Computed values

Calculations on Ge2N2O (space group Cmc21) with GGA-PBEsol (remark: doubtful) yield a ΔE_f of -0.6 eV atom⁻¹.
With GGA-PBEsol, we obtain for InGa4P5 (space group I-4m2) a volume per atom of 21 Å³/atom.